{"compound": "NaYb(CO3)2", "space_group": "Pmc21", "method": "r2SCAN", "mean atomic volume [Å^3/atom]": 10.7}